Compound & Space group & System & Functional & Remark & Result \\
\hline
LaMg2Ni & Cmcm & - & r²SCAN & - & La a-axis RMS displacement at 298 K 0.118 Å; root-mean-square displacement of lanthanum atoms along b at 298 K 0.104 Å; rms thermal displacement of La atoms parallel to c at 298 K 0.108 Å; Mg a-axis RMS displacement at 298 K 0.113 Å; root-mean-square displacement of magnesium atoms along b at 298 K 0.106 Å; rms thermal displacement of Mg atoms parallel to c at 298 K 0.108 Å \\
Co3Ga2Ge & Cmmm & - & PBEsol & - & current-weighted MFP at 300 K 19 nm \\
Zn3InAlO6 & R3m & absolute temperature 300 K & r²SCAN & - & cubic anharmonic force as a percentage of the harmonic force at classical thermal displacements 18; four-phonon scattering as a percentage of all scattering of heat-carrying phonons 6; wave-like tunneling share of κ_L in percent 1 \\
Cs2GeCl6 & Fm-3m & CB electrons & r²SCAN + spin-orbit coupling & - & thermoelectric power at 600 K and a carrier density of 1e+18 cm⁻³ -524 μV/K; thermoelectric power at 600 K and a carrier density of 1e+19 cm⁻³ -328 μV/K; thermoelectric power at 600 K and a carrier density of 1e+20 cm⁻³ -148 μV/K; thermoelectric power at 600 K and a carrier density of 1e+21 cm⁻³ -38 μV/K \\
Ba2N & R-3m & - & r²SCAN+rVV10 & - & average frequency weighted by the Ba partial VDOS 83 cm⁻¹; average frequency weighted by the N partial VDOS 234 cm⁻¹ \\
Ag2HgGeTe2S2 & C2 & - & HSE06 + spin-orbit coupling & - & number density of carriers of each sign without doping at 600 K 9.3e+15 cm^-3; number density of carriers of each sign without doping at 900 K 2.5e+17 cm^-3 \\
AgBiFe2O6(O2) & P1 & - & PBEsol+U & signs depend on the cell's orientation & piezoelectric strain coefficient d11 5.4 pC/N; piezoelectric strain coefficient d12 3.4 pC/N; piezoelectric strain coefficient d13 2.2 pC/N; piezoelectric strain coefficient d14 24.3 pC/N; piezoelectric strain coefficient d15 -3.1 pC/N; piezoelectric strain coefficient d16 -21.8 pC/N \\
GaTiTaO6 & P42nm & - & r²SCAN & - & average volume per atom 10.7 Å³/atom \\